DFT results

[r²SCAN+rVV10] lambda-Ta2O5: mass per unit volume = 8.58 g/cc, atomisation energy per atom = 7.52 eV/atom; vs experiment: Ta2O5 (phase not stated): density 8.2 g/cm³ (printed as specific gravity), cohesive energy 7.16 eV per atom (atomization enthalpy at 298 K, from measured heats, thermochemical cycle)
[r²SCAN+U] SrCoO2F (P-1), no spin: enthalpy of formation = -2.5 eV/atom
[DFT-PBEsol] TaCr2AlC2 (P63/mmc): enthalpy of formation = -0.3 eV/atom
[DFT (r2SCAN)] Y2RuO6 (P212121): enthalpy of formation = -2.6 eV/atom
[DFT (r2SCAN)] CaTcN2 (I-42d): mass per unit volume = 5.07 g/cc, decomposition energy ΔEd (compound minus competing phases) = 198 meV per atom, atomisation energy per atom = 5.02 eV/atom, total DOS at the Fermi energy = 0.37 per eV per atom
[HSE06+D3] Cr2SnTe5 (P21/m): V/N = 27 A^3/atom
[DFT (r2SCAN)] Mn3TaN4 (P-43m): V/N = 12 A^3/atom
[DFT (r2SCAN)] zavaritskite (BiOF) (P4/nmm), (001) slab: ionization potential (IP) = 6.5 eV
[r²SCAN+rVV10] Pt3RhO5 (P2/m): magnetization M = 0.0 μB/atom
[DFT (r2SCAN)] VAs (P63/mmc): V/N = 17 A^3/atom
[a learned potential, on a structure that the potential relaxed and DFT didn't] Co4Zn (I4/m): MLIP-relaxed volume (no DFT relaxation) = 11.27 A^3/atom, E_f (MLIP energy and geometry, not DFT-relaxed) = 0.015 eV/atom, MLIP energy above competing phases (MLIP-relaxed structure, no DFT relaxation) = 48 meV per atom
[DFT (r2SCAN)] MgVCrCuZnSn (C2/m): enthalpy of formation = -0.1 eV/atom